First-principles data

[RS-DDH] double perovskite NbCoSr2O6 in Fm-3m, neutral O self-interstitial (O_{i}), 40 atoms per supercell: computed widest gap in the density of states around E_F = 3.384 eV, computed gap between the highest occupied and lowest unoccupied levels = 3.384 eV
[mBEEF] CdSn2ZnO4 in Pm: computed widest gap in the density of states around E_F = 0.841 eV, computed gap between the highest occupied and lowest unoccupied levels = 0.841 eV